{"formula": "silver thallium manganese telluride AgTlMnTe2", "sg": "F222", "xc": "r²SCAN", "magnetic moment [μB/atom]": 0.00}
{"formula": "Co6BSn2", "sg": "P-62m", "xc": "PET-OMat-S (machine-learned potential)", "bulk modulus [GPa]": 144}
{"formula": "CaCrF6", "sg": "R-3m", "case": "on the lattice of SrCrF6", "xc": "PBEsol", "magnetic moment [μB/atom]": 0.25}
{"formula": "TaNa2CsSe3O", "sg": "Cm", "xc": "SevenNet-0+D3(BJ) (machine-learned potential)", "remark": "without LO-TO splitting", "highest zone-center phonon [cm-1]": 783}